DFT results

Within HISS, a nearest-neighbor V_Ga–Mg_Ga pair in beta-gallium oxide [C2/m] (on the Ga site with 4 O neighbours at a mean 1.84 Å and the Ga site with 6 O neighbours at a mean 2.00 Å, net spin 2 μB at charge -2 and 1 μB at charge -3, in a metastable form at charge -3) (remark: the pair isn't bound at some charges; the host also self-traps holes; its two charges lie on unlike sites; from an extrapolated curve; such barriers missed their lab check, and real ones can be far lower) is found to have a classical hole capture barrier at charge -3 from the configuration coordinate diagram of 0.78 eV.
Within r²SCAN, a nearest-neighbor V_O–Sc_Hf pair in monoclinic hafnium oxide (on the O site with 4 Hf neighbours at a mean 2.20 Å, net spin 1 μB at charge 0 and 0 μB at charge -1, in a metastable form at charge 0) (remark: the host also self-traps holes; such barriers missed their lab check, and real ones can be far lower) is found to have a classical hole capture barrier at charge -1 from the configuration coordinate diagram of 1.59 eV and a ΔE_b for h⁺ capture (Marcus), initial charge state -1 of 1.48 eV.
Within r²SCAN, interstitial N in HfZrO4 [Pc] (net spin 0 μB at charge +3 and 1 μB at charge +2, in a metastable form at charge +2) (remark: the carrier changes its orbital on the way; one vibration describes it poorly; the host also self-traps holes; such barriers missed their lab check, and real ones can be far lower) is found to have a classical hole capture barrier at charge +2 from the configuration coordinate diagram of 0.37 eV.
A nearest-neighbor Oᵢ–Cᵢ pair in 4H-silicon carbide (net spin 0 μB at charge +2 and 1 μB at charge +1) was studied in HSE06 (remark: such barriers missed their lab check, and real ones can be far lower), where its classical thermal barrier for electron capture from the 1D configuration-coordinate model, starting charge state +2 equals 1.81 eV, its Marcus activation energy for electron capture by the defect in charge state +2 equals 1.43 eV, its classical hole capture barrier at charge +1 from the configuration coordinate diagram equals 0.30 eV and its ΔE_b for h⁺ capture (Marcus), initial charge state +1 equals 0.29 eV.
A V_Si center in zircon (ZrSiO₄) (net spin 1 μB at charge -3 and 0 μB at charge -4) was studied in DD-r²SCAN (remark: one charge is never the lowest (negative U); from an extrapolated curve; such barriers missed their lab check, and real ones can be far lower), where its classical hole capture barrier at charge -4 from the configuration coordinate diagram equals 0.68 eV.
Within DD-r²SCAN, Ge on Mg's site in MgO [Fm-3m] (net spin 0 μB at charge +2 and 1 μB at charge +1) (remark: one charge is never the lowest (negative U); such barriers missed their lab check, and real ones can be far lower) is found to have a classical hole capture barrier at charge +1 from the configuration coordinate diagram of 1.86 eV.
A V_O center in wurtzite beryllium oxide [P6₃mc] (net spin 0 μB at charge -2 and 1 μB at charge -3) was studied in HISS (remark: a lower electronic state was found; one charge is never the lowest (negative U); one vibration describes it poorly; such barriers missed their lab check, and real ones can be far lower), where its classical thermal barrier for electron capture from the 1D configuration-coordinate model, starting charge state -2 equals 0.03 eV and its Marcus activation energy for electron capture by the defect in charge state -2 equals 0.07 eV.
Within HISS, a Ni_Al center in rhombohedral lanthanum aluminate (net spin 1 μB at charge 0 and 2 μB at charge -1) (remark: such barriers missed their lab check, and real ones can be far lower) is found to have a classical thermal barrier for electron capture from the 1D configuration-coordinate model, starting charge state 0 of 1.32 eV, a Marcus activation energy for electron capture by the defect in charge state 0 of 1.58 eV and a ΔE_b for h⁺ capture (Marcus), initial charge state -1 of 0.03 eV.
A Te_O center in α-alumina [R3̄c] (net spin 1 μB at charge -1 and 0 μB at charge -2) was studied in HISS (remark: one charge is never the lowest (negative U); such barriers missed their lab check, and real ones can be far lower), where its classical thermal barrier for electron capture from the 1D configuration-coordinate model, starting charge state -1 equals 0.14 eV and its Marcus activation energy for electron capture by the defect in charge state -1 equals 0.13 eV.
A Hᵢ center in cubic aluminum arsenide (net spin 0 μB at charge +1 and 1 μB at charge 0) was studied in HISS (remark: one charge is never the lowest (negative U); one vibration describes it poorly; from an extrapolated curve; such barriers missed their lab check, and real ones can be far lower), where its classical thermal barrier for electron capture from the 1D configuration-coordinate model, starting charge state +1 equals 0.14 eV.
Within DD-r²SCAN, a nearest-neighbor V_N–Ge_Al pair in wurtzite aluminum nitride (net spin 1 μB at charge +1 and 0 μB at charge 0) (remark: such barriers missed their lab check, and real ones can be far lower) is found to have a classical thermal barrier for electron capture from the 1D configuration-coordinate model, starting charge state +1 of 0.96 eV and a Marcus activation energy for electron capture by the defect in charge state +1 of 0.91 eV.
Within r²SCAN, a Sb_Si center in Si₂N₂O (disilicon dinitride oxide) [Cmc2₁] (net spin 1 μB at charge 0 and 0 μB at charge -1) (remark: such barriers missed their lab check, and real ones can be far lower) is found to have a classical thermal barrier for electron capture from the 1D configuration-coordinate model, starting charge state 0 of 0.73 eV, a Marcus activation energy for electron capture by the defect in charge state 0 of 0.62 eV, a classical hole capture barrier at charge -1 from the configuration coordinate diagram of 0.70 eV and a ΔE_b for h⁺ capture (Marcus), initial charge state -1 of 0.40 eV.
A Bi_Zn center in zincite (zinc oxide) (net spin 0 μB at charge +3 and 1 μB at charge +2) was studied in HISS (remark: one vibration describes it poorly; such barriers missed their lab check, and real ones can be far lower), where its classical thermal barrier for electron capture from the 1D configuration-coordinate model, starting charge state +3 equals 1.22 eV, its Marcus activation energy for electron capture by the defect in charge state +3 equals 0.45 eV, its classical hole capture barrier at charge +2 from the configuration coordinate diagram equals 0.17 eV and its ΔE_b for h⁺ capture (Marcus), initial charge state +2 equals 0.08 eV.
Interstitial F next to interstitial O in diamond cubic Si [Fd-3m] (net spin 1 μB at charge 0 and 0 μB at charge -1, in a metastable form at charge -1) was studied in r²SCAN (remark: one charge is never the lowest (negative U); one charge would lose its carrier to a band; such barriers missed their lab check, and real ones can be far lower), where its classical thermal barrier for electron capture from the 1D configuration-coordinate model, starting charge state 0 equals 0.14 eV, its Marcus activation energy for electron capture by the defect in charge state 0 equals 0.15 eV and its ΔE_b for h⁺ capture (Marcus), initial charge state -1 equals 1.69 eV.
Within HISS, a Rh_Ga center in zinc blende gallium arsenide [F4̄3m] (net spin 2 μB at charge 0 and 3 μB at charge -1) (remark: the spin is unsure; the carrier changes its orbital on the way; from an extrapolated curve; such barriers missed their lab check, and real ones can be far lower) is found to have a classical hole capture barrier at charge -1 from the configuration coordinate diagram of 0.33 eV.
An As_O center in monoclinic zirconia [P2₁/c] (on the O site with 3 Zr neighbours at a mean 2.09 Å, net spin 1 μB at charge 0 and 0 μB at charge -1) was studied in HSE06 (remark: it has rearranged away from the named sites; one charge is never the lowest (negative U); such barriers missed their lab check, and real ones can be far lower), where its classical thermal barrier for electron capture from the 1D configuration-coordinate model, starting charge state 0 equals 0.28 eV and its Marcus activation energy for electron capture by the defect in charge state 0 equals 0.28 eV.